Simulation summary

Crystal & Symmetry & Method & Result \\
\hline
Au$_7$Mg & Fm$\bar{3}$m, no. 225 & DFT-r2SCAN & ε$_1$ at 633 nm -12; imaginary permittivity ε″ at 633 nm 3.3 \\
Mo$_2$WV$_6$ & Fmmm, no. 69 & DFT-r2SCAN & C44 89.5 GPa; C55 57.2 GPa; C66 59.8 GPa \\
PuTlNaBr$_6$ & P$\bar{3}$1c, no. 163 & r2SCAN+U & local magnetic moment on Pu 4.04 μ_B; local magnetic moment on Br -0.04 μ_B \\
Zr2AlB2 & Cmmm & DFT-r2SCAN & magnitude of the Al quadrupole coupling constant 1.74 MHz; highest-frequency Al NQR line 0.492 MHz; V$_{zz}$(B) 0.51 ×10²¹ V/m²; EFG asymmetry parameter η at the B site 0.08; magnitude of the B quadrupole coupling constant 0.504 MHz; highest-frequency B NQR line 0.252 MHz \\
potassium sulfite & P$\bar{3}$m1, no. 164 & DFT-r2SCAN & atomic volume 17.7 Å³ per atom \\
NaTl2MnBr5 & Cmc21 & r2SCAN+U+rVV10 & hull distance 57 meV per atom; crystal density 5.36 g cm⁻³; heat of formation with spin-orbit effects included -1.159 eV per atom \\
SnAl$_3$IrY$_3$Si & P$\bar{6}$, no. 174 & DFT-r2SCAN & V$_{zz}$(Sn) -14.8 ×10²¹ V/m²; EFG asymmetry parameter η at the Sn site 0.00; V$_{zz}$(Si) -3.48 ×10²¹ V/m²; EFG asymmetry parameter η at the Si site 0.00 \\
Al$_2$CuLa$_2$ & C2/m, no. 12 & DFT-r2SCAN & C11 99.2 GPa; C12 31.2 GPa; C13 41.9 GPa; C22 89.6 GPa; C23 25.4 GPa; C33 78.1 GPa \\
Y5Co2In2 & P-1 & DFT-r2SCAN & density of states at the Fermi energy 0.51 per eV per atom \\
PrNiZn & P-62m & DFT-r2SCAN & V$_{zz}$(Zn) 2.09 ×10²¹ V/m²; EFG asymmetry parameter η at the Zn site 0.58; magnitude of the Zn quadrupole coupling constant 6.16 MHz; highest-frequency Zn NQR line 1.75 MHz \\
Pd$_3$MgBa$_2$Sb$_4$ & P$\bar{4}$m2, no. 115 & r2SCAN+rVV10 & maximum ρλ over the transport axes 57.4 ×10⁻¹⁶ Ω m² \\
Ni$_6$CaAs$_4$ & P$\bar{6}$m2, no. 187 & DFT-r2SCAN & shortest Ni–As distance 2.33 angstrom; shortest Ca–As distance 2.88 angstrom \\